DFT results

[DFT-r2SCAN] Fr3AlF6 (space group Fm-3m): field gradient Vzz (Al) = 0.00 ×10²¹ V/m², field gradient Vzz (F) = 5.33 ×10²¹ V/m², field gradient's asymmetry (F) = 0.00
[DFT-r2SCAN] Rb2MgH2F2 (space group I4/mmm): r2SCAN gap without the coupling = 3.97 eV
[DFT-r2SCAN] LaNiAl (space group C2/m): elastic constant (C44) = 50.5 GPa, elastic constant (C55) = 23.5 GPa, elastic constant (C66) = 53.3 GPa, elastic constant (C15) = 12.3 GPa, elastic constant (C25) = 8.9 GPa, elastic constant (C35) = -26.9 GPa
[r²SCAN+SOC] PaTiO4Cl (space group C2/m): valence spin splitting = 0.00 meV, valence spin splitting coefficient α = 0.00 eV Å, conduction spin splitting = 0.00 meV, conduction spin splitting coefficient α = 0.00 eV Å
[DFT-r2SCAN] BaSrZr2O6 (space group P4/mmm): mean Bader charge (Ba) = 1.57 e, mean Bader charge (Sr) = 1.65 e, mean Bader charge (Zr) = 2.65 e, mean Bader charge (O) = -1.42 e
[r²SCAN+U] V7Sb3O24 (space group P1): hole mass (at 13° from [1−10]) = 27 m_e, hole mass (at 7° from [110]) = 35 m_e
[DFT-r2SCAN] Li3CuB3O7 (space group P-1): distance to the next valence band of its spin = 0.00 eV
[DFT-r2SCAN] Ba2GeSi2 (space group C2/m): permittivity at 633 nm (ε1) = 3.3, permittivity at 633 nm (ε2) = 13
[r²SCAN+rVV10] CdIn4As4Se (space group R3m): shear modulus = 25.4 GPa, Young's modulus = 66.5 GPa, Poisson ratio = 0.31, density = 5.60 g/cm³, hydrostatic bulk modulus = 58.6 GPa, universal anisotropy index = 0.79
[r²SCAN+rVV10] magnesium thiogallate (MgGa2S4) (space group R-3m): electrons per atom (filled shells, Ga 4s) = 1.0, band centre from the valence band top (filled shells, Ga 4s) = -7.99 eV, electrons per atom (filled shells, Ga 4p) = 1.6, electrons per atom (filled shells, S 3p) = 4.8, band centre from the valence band top (filled shells, S 3p) = -2.73 eV
[DFT-r2SCAN] Mn3S4 (space group Fd-3m): electrons per atom (filled shells, Mn 3d) = 5.2, band centre from the Fermi level (filled shells, Mn 3d) = -3.43 eV, electrons per atom (filled shells, S 3p) = 4.9, band centre from the Fermi level (filled shells, S 3p) = -3.59 eV
[r²SCAN+rVV10] Rb2CePd3S6 (space group Fmmm): hole mass (along a) = 2.0 m_e, hole mass (along c) = 3.2 m_e